{"compound": "InGaZnO4 with an amorphous structure", "system": "In atom (bonded to 6 O; 3.56 Å from the defect) at interstitial H (charge -1; as H on metal; nearest metals Zn at 1.7 Å, In at 1.9 Å, Zn at 2.4 Å, In at 3.1 Å and Ga at 3.5 Å)", "method": "LAK on r2SCAN geometries", "remark": "such values missed their lab check, which had only other elements; a learned potential made the glass; usually not the lowest form at this charge; the sign means little, as η is near 1", "QCC C_Q for In-115 [MHz]": -151}
{"compound": "amorphous InGaZnO_x (In/Ga/Zn molar ratio 3/2/1)", "system": "In atom (bonded to 5 O at 2.07 to 2.17 Å), quenched structure 2, no defects", "method": "r2SCAN with semicore states", "remark": "such values missed their lab check, which had only other elements; a learned potential made the glass", "QCC C_Q for In-115 [MHz]": 217}
{"compound": "amorphous indium-zinc oxide (5:1 In:Zn)", "system": "In atom (bonded to 5 O at 2.06 to 2.31 Å), quenched structure 2, no defects", "method": "HSE06 on r2SCAN geometries", "remark": "such values missed their lab check, which had only other elements; a learned potential made the glass", "QCC C_Q for In-115 [MHz]": 213}
{"compound": "amorphous In-Ga-Zn oxide (In:Ga:Zn = 5:1:6)", "system": "In atom (bonded to 5 O; 3.08 Å from the defect) at interstitial H (charge -1; as H on metal; nearest metals Zn at 1.7 Å, Zn at 1.7 Å, Ga at 2.8 Å, Zn at 3.0 Å and In at 3.1 Å)", "method": "r2SCAN", "remark": "such values missed their lab check, which had only other elements; a learned potential made the glass; usually not the lowest form at this charge", "QCC C_Q for In-115 [MHz]": -199, "asymmetry parameter of the nuclear quadrupole interaction": 0.68}
{"compound": "amorphous InGaZnO_x (In/Ga/Zn molar ratio 1/1/2)", "system": "In atom (bonded to 5 O; 3.35 Å from the defect) at an O vacancy (charge +2; the missing O was bonded to 2 Ga and 1 Zn; nearest metals Ga at 1.7 Å, Zn at 1.9 Å, Ga at 1.9 Å, Zn at 3.3 Å and In at 3.3 Å)", "method": "HSE06 on r2SCAN geometries", "remark": "such values missed their lab check, which had only other elements; a learned potential made the glass; the structure isn't a minimum in HSE06; includes a lasting rearrangement of the glass", "QCC C_Q for In-115 [MHz]": -421}
{"compound": "amorphous In2O3", "system": "In atom (bonded to 5 O; 3.18 Å from the defect) at interstitial H (charge +1; as a hydroxyl; nearest metals In at 2.6 Å, In at 2.8 Å, In at 2.9 Å, In at 3.2 Å and In at 3.3 Å)", "method": "HSE06 on r2SCAN geometries", "remark": "such values missed their lab check, which had only other elements; a learned potential made the glass; the sign means little, as η is near 1", "QCC C_Q for In-115 [MHz]": -182}
{"compound": "amorphous InGaZnO_x (In/Ga/Zn molar ratio 4/1/1)", "system": "In atom (bonded to 5 O and 2 H; to 6 O without the defect; 2.17 Å from the defect) at an O vacancy holding two H (charge 0; as two H on metals; the missing O was bonded to 3 In and 1 Ga; nearest metals In at 2.2 Å, In at 2.2 Å, In at 2.2 Å, Ga at 2.3 Å and In at 3.1 Å)", "method": "HSE06 on r2SCAN geometries", "remark": "such values missed their lab check, which had only other elements; a learned potential made the glass", "QCC C_Q for In-115 [MHz]": 136}
{"compound": "amorphous InGaZnO_x (In/Ga/Zn molar ratio 2/1/2)", "system": "In atom (bonded to 6 O; 2.64 Å from the defect) at interstitial H (charge -1; as a hydroxyl; nearest metals In at 2.6 Å, In at 2.6 Å, Zn at 2.7 Å, Zn at 2.8 Å and Zn at 3.0 Å)", "method": "LAK on r2SCAN geometries", "remark": "such values missed their lab check, which had only other elements; a learned potential made the glass; it may ionize in a larger cell; metals trap two of the electrons, and in HSE06 such forms are almost never as stable as charge +1; includes a lasting rearrangement of the glass", "QCC C_Q for In-115 [MHz]": 106}
{"compound": "amorphous indium-gallium oxide (3:1 In:Ga)", "system": "In atom (bonded to 5 O and 1 H; to 5 O without the defect; 2.07 Å from the defect) at interstitial H (charge -1; as H on metal; nearest metals In at 1.8 Å, In at 2.1 Å, In at 3.1 Å, In at 3.5 Å and In at 3.7 Å)", "method": "HSE06 on r2SCAN geometries", "remark": "such values missed their lab check, which had only other elements; a learned potential made the glass; usually not the lowest form at this charge", "QCC C_Q for In-115 [MHz]": -146}
{"compound": "amorphous InGaZnO_x (In/Ga/Zn molar ratio 3/1/2)", "system": "In atom (bonded to 5 O; 2.65 Å from the defect) at interstitial H (charge +1; as a hydroxyl; nearest metals In at 2.6 Å, In at 2.7 Å, Ga at 2.9 Å, In at 3.0 Å and Ga at 3.1 Å)", "method": "HSE06 on r2SCAN geometries", "remark": "such values missed their lab check, which had only other elements; a learned potential made the glass", "QCC C_Q for In-115 [MHz]": -341}
{"compound": "amorphous indium-gallium oxide (1:1 In:Ga)", "system": "In atom (bonded to 6 O; 3.14 Å from the defect) at interstitial H (charge -1; as a hydroxyl; nearest metals Ga at 2.5 Å, In at 2.7 Å, Ga at 2.8 Å, In at 3.1 Å and Ga at 3.3 Å)", "method": "r2SCAN", "remark": "such values missed their lab check, which had only other elements; a learned potential made the glass; it may ionize in a larger cell; metals trap two of the electrons, and in HSE06 such forms are almost never as stable as charge +1; includes a lasting rearrangement of the glass", "QCC C_Q for In-115 [MHz]": 244, "asymmetry parameter of the nuclear quadrupole interaction": 0.30}
{"compound": "amorphous indium-zinc oxide (2:1 In:Zn)", "system": "In atom (bonded to 5 O at 2.04 to 2.18 Å), quenched structure 1, no defects", "method": "LAK on r2SCAN geometries", "remark": "such values missed their lab check, which had only other elements; a learned potential made the glass", "QCC C_Q for In-115 [MHz]": 273}
{"compound": "amorphous InGaZnO_x (In/Ga/Zn molar ratio 4/2/3)", "system": "In atom (bonded to 6 O at 2.08 to 2.40 Å) (the lower in coupling of 2 such), quenched structure 2, no defects", "method": "LAK on r2SCAN geometries", "remark": "such values missed their lab check, which had only other elements; a learned potential made the glass", "QCC C_Q for In-115 [MHz]": -248}
{"compound": "amorphous In-Ga-Zn oxide (In:Ga:Zn = 1:3:2)", "system": "In atom (bonded to 4 O and 1 H; to 5 O without the defect; 2.07 Å from the defect) at an O vacancy holding one H (charge +1; as H on metal; the missing O was bonded to 1 In, 1 Ga and 1 Zn; nearest metals Zn at 1.8 Å, In at 2.2 Å, Ga at 2.7 Å, Zn at 3.3 Å and Zn at 3.7 Å)", "method": "LAK on r2SCAN geometries", "remark": "such values missed their lab check, which had only other elements; a learned potential made the glass; the sign means little, as η is near 1", "QCC C_Q for In-115 [MHz]": -271}
{"compound": "amorphous indium-zinc oxide (1:1 In:Zn)", "system": "In atom (bonded to 6 O; 2.66 Å from the defect) at interstitial H (charge -1; as a hydroxyl; nearest metals Zn at 2.0 Å, In at 2.4 Å, In at 2.7 Å, In at 2.7 Å and In at 3.0 Å)", "method": "HSE06 on r2SCAN geometries", "remark": "such values missed their lab check, which had only other elements; a learned potential made the glass; metals trap two of the electrons, and in HSE06 such forms are almost never as stable as charge +1", "QCC C_Q for In-115 [MHz]": -197}
{"compound": "amorphous InGaZnO_x (In/Ga/Zn molar ratio 2/2/1)", "system": "In atom (bonded to 6 O at 2.10 to 2.36 Å), quenched structure 5, no defects", "method": "LAK on r2SCAN geometries", "remark": "such values missed their lab check, which had only other elements; a learned potential made the glass", "QCC C_Q for In-115 [MHz]": 110}